DFT results

Within PBEsol, Cd3SSe2 [P63mc, No. 186] is found to have a formation energy per atom of -0.59 eV/atom.
Within MACE-MPA-0 (machine-learned potential), YRu2GeC [Cmcm, No. 63] is found to have a formation energy per atom of -0.51 eV/atom.
A sheet of alpha-MgCl2 [R-3m] (1 layer) was studied in PBEsol+D3, where its formation energy per atom equals -1.97 eV/atom.
ordered BaS0.25Se0.75 [R-3m, No. 166] was studied in LDA (remark: doubtful: it includes the strain energy of another functional's geometry), where its formation energy per atom equals -2.26 eV/atom.
Within MACE-MPA-0 (machine-learned potential), Nb5Mo [P4/mmm] is found to have a formation energy per atom of -0.04 eV/atom.
ordered BaGeAs1.5P0.5 [C2, No. 5] was studied in PBEsol+D3(BJ), where its formation energy per atom equals -0.64 eV/atom.
Within SevenNet-l3i5 (machine-learned potential), ordered Hf3.5Zr0.5C2SO [Pm, No. 6] is found to have a formation energy per atom of -1.54 eV/atom.
KInBr3 [R3, No. 146] was studied in LDA (remark: doubtful: it includes the strain energy of another functional's geometry), where its formation energy per atom equals -1.37 eV/atom.
ordered Cs2SeTe1.5S0.5 [P1, No. 1] was studied in rSCAN (remark: doubtful: it includes the strain energy of another functional's geometry), where its formation energy per atom equals -0.87 eV/atom.
Within r2SCAN, Ba3Au4Cu2 [C2/m] is found to have a formation energy per atom of -0.60 eV/atom.
Within r2SCAN, PbSnO3 [R-3, No. 148] is found to have a formation energy per atom of -1.62 eV/atom.
Within HSE06, marrite (AgPbAsS3) is found to have a formation energy per atom of -0.32 eV/atom.
Ru5Ni6Co [Immm, No. 71] was studied in r2SCAN, where its formation energy per atom equals 0.17 eV/atom.
Sc2S [P63/mmc, No. 194] was studied in mBEEF (remark: doubtful: it includes the strain energy of another functional's geometry), where its formation energy per atom equals -1.24 eV/atom.
ZrW2O8 [P-3m1, No. 164] was studied in rVV10, where its formation energy per atom equals -2.64 eV/atom.
Within rMS-RPBEl, RaN2 [C2/c] (remark: doubtful: it includes the strain energy of another functional's geometry) is found to have a formation energy per atom of -0.21 eV/atom.